DFT results

Pb in place of Ge or Si at the interface of Si0.5Ge0.5 on Si(111), 1.95×10¹⁴ per cm² by HSE06 (remark: the alloy is an ordered stand-in) → segregation energy relative to bulk silicon -0.05 eV, interface segregation energy with respect to a bulk-like site in Si0.5Ge0.5 -0.08 eV, impurity energy in bulk Si0.5Ge0.5 relative to bulk silicon 0.02 eV, change in the band offsets of Si0.5Ge0.5 relative to Si -0.01 eV
Nb dopant on the interfacial Ni site of the NiSi(010)/Si(001) contact, 0.84×10¹⁴ atoms/cm² by r²SCAN (remark: an idealized interface; this method failed its lab check) → interface segregation energy with respect to a bulk-like site in NiSi -0.88 eV, change in n-type Schottky barrier height (doped − undoped) -0.01 eV
substitutional Si on the Al, Ga or In site at the In0.5Al0.5As/In0.5Ga0.5As(001) heterointerface, 0.72×10¹⁴ atoms/cm² by r²SCAN → interface segregation energy with respect to a bulk-like site in In0.5Ga0.5As 0.06 eV, interface segregation energy with respect to a bulk-like site in In0.5Al0.5As -0.26 eV
Sb in place of Ge or Si at the interface of C49-TiSi2(010) on Si0.5Ge0.5(001), 1.62×10¹⁴ per cm² by HSE06 (remark: the reference site may not be converged; a lone dopant may differ; an idealized interface; the same calculation in r2SCAN failed its lab check) → interface segregation energy with respect to a bulk-like site in Si0.5Ge0.5 -1.31 eV, dopant energy at the interface minus that in bulk C49-TiSi2 -1.85 eV, difference in impurity formation energy, bulk C49-TiSi2 minus bulk Si0.5Ge0.5 0.54 eV
P_Si at the Ti(0001)/4H-SiC(0001) interface, 3.05×10¹⁴ atoms/cm² by r²SCAN (remark: the reference site may not be converged; a lone dopant may differ; an idealized interface; this method failed its lab check on Si and Ge) → dopant energy at the interface minus that in bulk 4H-SiC -1.61 eV
GeO2/Ge(111) heterojunction with Cl incorporated interstitially at the interface, 1.79×10¹⁴ atoms/cm² by r²SCAN (remark: another sort of site lies lower; a nearly equal site gives another shift; an idealized interface; this method failed its lab check) → segregation energy relative to bulk germanium -1.75 eV
Be in place of Ge or Si at the interface of Si0.5Ge0.5 on Ge(001), 1.55×10¹⁴ per cm² by r²SCAN (remark: the alloy is an ordered stand-in) → segregation energy relative to bulk germanium 0.07 eV, interface segregation energy with respect to a bulk-like site in Si0.5Ge0.5 -0.48 eV, impurity energy in bulk Si0.5Ge0.5 relative to bulk germanium 0.55 eV
interstitial hydrogen segregated at the TiSi(111)/Si(001) interface, 1.12×10¹⁴ atoms/cm² by r²SCAN (remark: an idealized interface; this method failed its lab check) → segregation energy relative to bulk silicon -1.99 eV, interface segregation energy with respect to a bulk-like site in TiSi -0.52 eV, impurity energy in bulk TiSi relative to bulk silicon -1.47 eV, change in n-type Schottky barrier height (doped − undoped) -0.06 eV
P-for-As substitution at the Pd/GaAs interface, Pd(001) on GaAs(001), 1.56×10¹⁴ atoms/cm² by r²SCAN (remark: an idealized interface; this method failed its lab check on Si and Ge) → interface segregation energy with respect to a bulk-like site in GaAs -0.03 eV, change in n-type Schottky barrier height (doped − undoped) 0.00 eV
In substituting for Si at the CoSi(001)/Si(001) interface, 1.35×10¹⁴ atoms/cm² by r²SCAN (remark: the contact is strongly strained; the reference site may not be converged; an idealized interface; this method failed its lab check) → segregation energy relative to bulk silicon -1.57 eV, interface segregation energy with respect to a bulk-like site in CoSi -3.13 eV, impurity energy in bulk CoSi relative to bulk silicon 1.56 eV
As substituting for Si at the TiN(111)/Si(111) interface, 0.65×10¹⁴ atoms/cm² by r²SCAN (remark: the reference site may not be converged; an idealized interface; this method failed its lab check) → segregation energy relative to bulk silicon -0.53 eV
S_C at the Mo(110)/4H-SiC(0001) interface, 0.61×10¹⁴ atoms/cm² by r²SCAN (remark: the reference site may not be converged; an idealized interface; this method failed its lab check on Si and Ge) → dopant energy at the interface minus that in bulk 4H-SiC -3.50 eV
interfacial In_Si in the abrupt model of SiO2 on Si(110), 1.59×10¹⁴ atoms/cm² by r²SCAN (remark: an idealized interface; this method failed its lab check) → segregation energy relative to bulk silicon -0.20 eV
C substituting for Si at the sevenfold-coordinated CoSi2(001)/Si(001) interface, 1.69×10¹⁴ atoms/cm² by HSE06 (remark: another sort of site lies lower; the contact is strongly strained; an idealized interface; the same calculation in r2SCAN failed its lab check) → segregation energy relative to bulk silicon 0.06 eV, interface segregation energy with respect to a bulk-like site in CoSi2 -2.17 eV, impurity energy in bulk CoSi2 relative to bulk silicon 2.23 eV
Si→Al substitution at the TiSi(111)/Si(001) junction interface, 1.12×10¹⁴ atoms/cm² by HSE06 (remark: the reference site may not be converged; an idealized interface; the same calculation in r2SCAN failed its lab check) → segregation energy relative to bulk silicon -1.37 eV, interface segregation energy with respect to a bulk-like site in TiSi -1.09 eV, impurity energy in bulk TiSi relative to bulk silicon -0.28 eV
In impurity on the Ga site at the Pt(311)/GaN(10-10) interface, 2.02×10¹⁴ atoms/cm² by r²SCAN (remark: an idealized interface; this method failed its lab check on Si and Ge) → interface segregation energy with respect to a bulk-like site in GaN -0.80 eV, change in n-type Schottky barrier height (doped − undoped) 0.11 eV
Si→P substitution at the TiSi(111)/Si(001) junction interface, 0.56×10¹⁴ atoms/cm² by r²SCAN (remark: the reference site may not be converged; an idealized interface; this method failed its lab check) → segregation energy relative to bulk silicon -1.16 eV, interface segregation energy with respect to a bulk-like site in TiSi -0.36 eV
Sn in place of Si at the interface of MoSi2(001) on Si(110), 1.59×10¹⁴ per cm² by HSE06 (remark: the contact is strongly strained; an idealized interface; the same calculation in r2SCAN failed its lab check) → segregation energy relative to bulk silicon -0.59 eV, interface segregation energy with respect to a bulk-like site in MoSi2 -1.85 eV, impurity energy in bulk MoSi2 relative to bulk silicon 1.25 eV
La dopant on the interfacial Ni site of the NiGe(101)/Ge(111) contact, 0.9×10¹⁴ atoms/cm² by r²SCAN (remark: another sort of site lies lower; an idealized interface; this method failed its lab check) → interface segregation energy with respect to a bulk-like site in NiGe -4.04 eV, change in n-type Schottky barrier height (doped − undoped) -0.01 eV
interfacial B_Si in the graded model of SiO2 on Si(110), 1.59×10¹⁴ atoms/cm² by r²SCAN (remark: a nearly equal site gives another shift; an idealized interface; this method failed its lab check) → segregation energy relative to bulk silicon -0.11 eV
Bi in place of Ge at the interface of NiGe(001) on Ge(001), 1.03×10¹⁴ per cm² by HSE06 (remark: the contact is strongly strained; the reference site may not be converged; an idealized interface; the same calculation in r2SCAN failed its lab check) → segregation energy relative to bulk germanium -1.47 eV, interface segregation energy with respect to a bulk-like site in NiGe -1.35 eV, impurity energy in bulk NiGe relative to bulk germanium -0.12 eV
H as an interstitial at the interface of CoSi2(001) on Si(001), with half a plane of Co, 1.69×10¹⁴ per cm² by HSE06 (remark: the contact is strongly strained; an idealized interface; the same calculation in r2SCAN failed its lab check) → segregation energy relative to bulk silicon -2.09 eV, interface segregation energy with respect to a bulk-like site in CoSi2 -0.95 eV, impurity energy in bulk CoSi2 relative to bulk silicon -1.13 eV
Si→Se substitution at the TiSi(101)/Si(001) junction interface, 1.69×10¹⁴ atoms/cm² by r²SCAN (remark: a nearly equal site gives another shift; an idealized interface; this method failed its lab check) → segregation energy relative to bulk silicon -1.45 eV, interface segregation energy with respect to a bulk-like site in TiSi -0.61 eV, impurity energy in bulk TiSi relative to bulk silicon -0.84 eV, change in n-type Schottky barrier height (doped − undoped) -0.01 eV
NiSi0.5Ge0.5(10-1)//Si0.5Ge0.5(111) interface, Pt on Ni site, 1.88×10¹⁴ atoms/cm² by HSE06 (remark: an idealized interface; the same calculation in r2SCAN failed its lab check) → interface segregation energy with respect to a bulk-like site in NiSi0.5Ge0.5 -0.25 eV, change in n-type Schottky barrier height (doped − undoped) -0.04 eV
substitutional S on the Si site at the C49-TiSi2(010)/Si(001) interface, 1.69×10¹⁴ atoms/cm² by r²SCAN (remark: a nearly equal site gives another shift; the contact is strongly strained; the reference site may not be converged; an idealized interface; this method failed its lab check) → segregation energy relative to bulk silicon -3.31 eV, dopant energy at the interface minus that in bulk C49-TiSi2 -2.49 eV, impurity energy difference between bulk C49-TiSi2 and bulk Si, E(C49-TiSi2) − E(Si) -0.82 eV
Si→Ga substitution at the NiSi(101)/Si(111) junction interface, 0.97×10¹⁴ atoms/cm² by r²SCAN (remark: an idealized interface; this method failed its lab check) → segregation energy relative to bulk silicon -0.99 eV, interface segregation energy with respect to a bulk-like site in NiSi -0.43 eV, change in n-type Schottky barrier height (doped − undoped) 0.06 eV
Al0.5Ga0.5As on GaAs(001) with H incorporated interstitially at the interface, 1.56×10¹⁴ atoms/cm² by r²SCAN → interface segregation energy with respect to a bulk-like site in GaAs -0.07 eV, interface segregation energy with respect to a bulk-like site in Al0.5Ga0.5As 0.04 eV, energy change on moving the impurity from the interior of GaAs to the interior of Al0.5Ga0.5As -0.11 eV
P in place of Si at the interface of NiSi(100) on Si(111), 1.3×10¹⁴ per cm² by HSE06 (remark: the contact is strongly strained; the reference site may not be converged; an idealized interface; the same calculation in r2SCAN failed its lab check) → segregation energy relative to bulk silicon -0.81 eV, interface segregation energy with respect to a bulk-like site in NiSi -0.56 eV, impurity energy in bulk NiSi relative to bulk silicon -0.25 eV
Si→Al substitution at the WSi2(110)/Si(111) junction interface, 1.95×10¹⁴ atoms/cm² by HSE06 (remark: the contact is strongly strained; an idealized interface; the same calculation in r2SCAN failed its lab check) → segregation energy relative to bulk silicon -1.45 eV, interface segregation energy with respect to a bulk-like site in WSi2 -0.42 eV, impurity energy in bulk WSi2 relative to bulk silicon -1.04 eV
Te in place of P at the interface of In0.5Al0.5P on In0.5Ga0.5P(001), 1.55×10¹⁴ per cm² by HSE06 → interface segregation energy with respect to a bulk-like site in In0.5Ga0.5P 0.03 eV, interface segregation energy with respect to a bulk-like site in In0.5Al0.5P -0.07 eV, energy change on moving the impurity from the interior of In0.5Ga0.5P to the interior of In0.5Al0.5P 0.10 eV
Ga in place of Ge or Si at the interface of Ge on Si(001), 0.84×10¹⁴ per cm² by r²SCAN → segregation energy relative to bulk silicon -0.46 eV, segregation energy relative to bulk germanium 0.11 eV
interstitial iron at an abrupt SiO2/Si(001) interface, 1.69×10¹⁴ atoms/cm² by HSE06 (remark: an idealized interface; this method failed its lab check) → segregation energy relative to bulk silicon 0.17 eV, dopant-induced potential step at the SiO2/Si interface (positive when SiO2 bands rise relative to Si) -0.06 eV